Computed values

Task: estimate the PBE0-D3(BJ)//ωB97X-D3(BJ) result for the removal of one oxygen atom from an isolated RuO$_{2}$ molecule to leave RuO (remark: not checked against measurements).
Answer: D_0 4.96 eV

Q: What does HSE06-D3(BJ)//r²SCAN+rVV10 give for the reaction [C5H7O2]* + Ru(tmm)(CO)3 → [C5H7O2]Ru(tmm)(CO)2* + CO (Ru(tmm)(CO)3 = tricarbonyl(trimethylenemethane)ruthenium) at a full inhibitor layer of acetylacetone (enol) (bound by Hacac + OH* → C5H7O2* + H2O; 3.1 per nm²) on amorphous Ta$_{2}$O$_{5}$ with 4.7 OH per 100 Å² of surface (surface cell area 1.27 nm²) (remark: not checked against measurements; one patch of a glass that a learned potential made; the slab has a lower form)?
A: The E(adsorbed products) − E(separated reactants) is 1.02 eV and the reaction energy including product desorption, relative to the separated reactants is 1.03 eV.

Task: estimate the r²SCAN+rVV10 result for a top Mg atom (originally bonded to 5 F) carrying 1 Cl (the surface has 1 F fewer) on MgF$_{2}$ (110) (1.58 nm² supercell) (remark: a state may be metastable).
Answer: atomic charge of Mg from Bader analysis 1.78 e, outward relaxation of the Mg atom 0.03 Å, shortest Mg-surface bond distance, d$_{min}$ 1.91 Å and number of surface bonds retained by the Mg atom 4

Q: What does LDA give for monoclinic (P21/c) Hf$_{0.5}$Zr$_{0.5}$O$_{2}$ with Gd on 3.12% and Ga on 3.12% of cation sites and compensating vacancies on 1.56% of O sites (σ = 0, single SQS configuration, Hf$_{15}$Zr$_{15}$GdGaO$_{63}$) (remark: not checked against measurements)?
A: The energy relative to the polar orthorhombic Pca2_1 phase is -34.8 meV per formula unit.

Q: What does HSE06+rVV10 on r²SCAN+rVV10 geometries give for one Sr atom on unsupported monolayer h-BN with a hole formed by removing one N and its three neighbours, its 6 rim atoms replaced with O (as-landed position, N$_{sheet}$ = 68 with PBC)?
A: The HOMO energy referenced to vacuum at the atom-bearing face is -2.32 eV and the LUMO energy referenced to vacuum at the atom-bearing face is -1.49 eV.

Task: estimate the HSE06 on r²SCAN geometries result for interstitially incorporated Ru in amorphous Si$_{2}$N$_{2}$O (ε$_{F}$ = E$_{g}$/2, referenced to the VBM) (remark: not checked against measurements; a learned potential made the glass; no lower charge was tried; the guest binds to a flaw of the glass in some cells).
Answer: equilibrium charge state 0.00 e

Q: What does r²SCAN+rVV10 give for the reaction N-AlEt2* + NH3 + NH3 → N-AlEt(NH2)* + C2H6 + NH3 (co-reactant's ligand exchange; following N-H* + AlEt3 → N-AlEt2* + C2H6; the grafted Al is bonded to one N and one NH2 of the surface) on NH$_{2}$- and H-covered AlN(10$\bar{1}$0), each outermost Al bearing one NH$_{2}$ and each outermost N one H (0.93 nm² supercell) (remark: not checked against measurements)?
A: The pre-reaction co-adsorption energy of both molecules, negative for binding is -0.87 eV, the E$_{rxn}$ (separated products vs. separated reactants) is -0.70 eV, the E$_{rxn}$ at the most stable site found (separated products vs. separated reactants) is -1.29 eV, the reaction energy ΔE, separated reactants → adsorbed products (before desorption) is -1.54 eV and the combined desorption energy of both gas-phase products is 0.83 eV.

Q: What does rev-vdW-DF2 give for EtI adsorbed on bare W(110) (molecular adsorbate, areal density 0.88 nm⁻²) (remark: at best metastable, as a reacted form is lower in r2SCAN+rVV10)?
A: The shortest adsorbate–surface I–W distance is 2.83 Å.

Task: estimate the optB88-vdW//r²SCAN+rVV10 result for the reaction Ru(tmm)(CO)3 → Ru(tmm)(CO)3* (between the inhibitors; Ru(tmm)(CO)3 = tricarbonyl(trimethylenemethane)ruthenium) at a full inhibitor layer of butylamine (bound by BuNH2 → C4H10N* + ½ H2; 2.5 per nm²) on clean Ru(0001) (surface cell area 1.57 nm²) (remark: not checked against measurements; the inhibitors move aside, over an unknown barrier).
Answer: E(adsorbed products) − E(separated reactants) -2.25 eV

Task: estimate the r²SCAN result for an O vacancy near the interface of amorphous Al2O3 on amorphous InGaZnO4 (3.9 Å into the amorphous InGaZnO4 from interface 2, at a site bonded to 3 Ga + 1 Zn, Fermi level at the VBM of amorphous InGaZnO4, against O2 molecules) (remark: one site in one model; not checked against measurements).
Answer: formation energy of the 0 charge state 4.17 eV

Task: estimate the ωB97X-D3(BJ) result for gaseous AlH3(NH3)⁺ (doublet, cation of: amminetrihydridoaluminium).
Answer: minimum Al–H distance between central atom and ligand 1.549 Å, longest center-to-ligand Al–H distance 1.668 Å, d(Al–N) 1.981 Å, smallest ∠(H–Al–H) 54 °, max. bond angle H-Al-H 133 ° and narrowest H–Al–N angle 105 °

Q: What does HSE06 give for a Fe-on-La substitution (FeLa) in hexagonal lanthanum(III) oxide (most stable configuration of each charge state) (remark: the supercell may bias an open shell's anisotropy; not checked against measurements)?
A: The CTL (+2/+1) referenced to the valence band edge, cell volume changed hydrostatically by -1.5% is 0.642 eV, the CTL (+2/+1) referenced to the valence band edge, cell volume changed hydrostatically by +1.5% is 0.663 eV, the thermodynamic transition level ε(+2/+1) relative to the valence band maximum under +2% biaxial strain in the (001) plane is 0.584 eV, the CTL (+2/+1) from the valence band edge at -1% strain, [100] uniaxial loading, most favourable orientation is 0.636 eV and the CTL (+2/+1) from the valence band edge at +1% strain, [100] uniaxial loading, most favourable orientation is 0.622 eV.

Task: estimate the RPBE//rev-vdW-DF2 result for the dissociation of adsorbed SiH$_{2}$N(CH$_{3}$)$_{2}$ to adsorbed SiHN(CH$_{3}$)$_{2}$ and H on Sc/Si-terminated ScSi(010) (unit cell with c < a < b) (remark: not checked against measurements; the program warned about an electronic state).
Answer: reaction energy with each species adsorbed separately -0.08 eV

Q: What does RPBE on r²SCAN geometries give for the recoil ejection of SiH from the surface of H/Si$_{0.5}$Ge$_{0.5}$(100)-(2×1) at a coverage of 1 H per dimer atom (center-of-mass impulse on SiH along the outward normal, with its Si atom 1.47 Å below the highest atom and 3 Si-Ge bonds to the substrate, cell area 1.22 nm², T = 0 K) (remark: not checked against measurements)?
A: The single-point removal energy of neutral SiH with no geometry optimization is 5.66 eV.

Q: What does r²SCAN give for an O atom (neighbours Ga at 1.85 Å (which has 4 O), Ga at 1.87 Å (3 O), In at 2.14 Å (6 O); 2.6 Å from the defect) at an O vacancy (charge +1; the missing O was bonded to 3 Ga; nearest metals Ga at 1.5 Å, Ga at 2.4 Å, Ga at 2.7 Å, Ga at 2.8 Å and Ga at 3.1 Å) in non-crystalline In-Ga oxide of metal composition In:Ga = 1:5 (remark: a learned potential made the glass; it may ionize in a larger cell; this form is never the stable one in HSE06)?
A: The s-orbital spin population in the atom's PAW sphere is 0.013 electrons and the p-orbital spin population in the atom's PAW sphere is 0.045 electrons.

Q: What does HISS give for Si on Hf's site in monoclinic HfO2 in P21/c (net spin 0 μB at charge 0 and 1 μB at charge -1, in a metastable form at charge 0)?
A: The ΔQ (0/-1) is 6.58 amu^½ Å and the peak atomic displacement for the 0/-1 charge-state pair is 0.74 Å.